1. antipolar Pbca polymorph of ZrO2 containing 12.5% gadolinium in its cation sublattice and 6.25% fluorine in its anion sublattice, stress-free, one quasi-random Zr28Gd4O60F4 cell: DFT-LDA (remark: not checked against measurements) energy referenced to the polar Pca21 structure -9.3 meV per formula unit
2. non-polar orthorhombic (Pbcn) HfO2 with S on 1.56% of the anion sites, stress-free, Hf32O63S cell: DFT-LDA (remark: not checked against measurements) energy referenced to the polar Pca21 structure 105.6 meV per formula unit
3. charge-compensated Y-doped tetragonal Hf0.25Zr0.75O2 (P42/nmc) with Y on 12.5% of cation sites and vacancies on 3.12% of O sites, stress-free, one quasi-random Zr21Hf7Y4O62 cell: HSE06 on r2SCAN+rVV10 geometries (remark: the same calculation in r2SCAN+rVV10 missed its lab check; a more distorted form of the stress-free polar phase is lower) energy referenced to the polar Pca21 structure -40.5 meV per formula unit
4. antipolar orthorhombic (Pbca) ZrO2 with Ca on 6.25% of the cation sites and Nb on 12.5% of the cation sites, stress-free, one quasi-random Zr26Nb4Ca2O64 cell: DFT (PBEsol) (remark: not checked against measurements) energy referenced to the polar Pca21 structure -8.2 meV per formula unit